According to MS-PBEl, BMg₂Ni₃ (R-3m, rhombohedral) has a density of electronic states g(E) within roughly 0.4 eV on either side of the Fermi level of 0.432 states/eV per atom.

At the SOGGA level, the neutral hafnium vacancy in HfScZr₆ (Amm2, orthorhombic) (32-atom cell) shows a density of electronic states g(E) within roughly 0.4 eV on either side of the Fermi level of 1.146 states/eV per atom.

According to rVV10, a neutral niobium self-interstitial in MoNb₂Se₆ (P-1, triclinic) (36-atom cell) has a density of electronic states g(E) within roughly 0.4 eV on either side of the Fermi level of 0.406 states/eV per atom.

According to GGA-PBEsol, aluminum substituting for iron in Co₇Fe (Fm-3m, cubic) (1 in 4) has a density of electronic states g(E) within roughly 0.4 eV on either side of the Fermi level of 1.165 states/eV per atom, a spin polarisation near the Fermi level of -50.12 %, a cell spin magnetic moment of 51.18 μB and a largest on-site spin moment of 2.477 μB.

At the HSE level, CHf₄NZr₄ (C2/m, monoclinic) shows a density of electronic states g(E) within roughly 0.4 eV on either side of the Fermi level of 0.633 states/eV per atom and a ΔH_mix relative to Hf₂Zr₂N (P-3m1) and Hf₂Zr₂C (P-3m1) of -9.140 meV per atom.

At the optB88-vdW level, La₂NiRu₃ (R-3m, rhombohedral) shows a density of electronic states g(E) within roughly 0.4 eV on either side of the Fermi level of 0.953 states/eV per atom.

At the rVV10 level, NbCo2Te3 (P21/m) shows a density of electronic states g(E) within roughly 0.4 eV on either side of the Fermi level of 0.771 states/eV per atom, a polycrystalline shear modulus in the Voigt-Reuss-Hill approximation of 18.64 GPa, an isotropic Young's modulus in the Voigt–Reuss–Hill (VRH) scheme of 48.19 GPa, a largest on-site spin moment of 1.247 μB and a Poisson's ratio (Voigt–Reuss–Hill average) of 0.292.

According to r2SCAN+D3(BJ)+SOC, SrPt2CuGa (I-4m2) has a density of electronic states g(E) within roughly 0.4 eV on either side of the Fermi level of 0.415 states/eV per atom.